Calculated properties

HSE06 at r2SCAN's lattice predicts that C on O's site next to Y on Zr's site in HfZrO4 (Pc) (polar orthorhombic phase, Hf and Zr in alternate (001) planes, charge +2, at a 4-fold site of O, C1 symmetry) has an average distance between the defect C atom and 2 neighboring O atoms of 1.381 angstrom.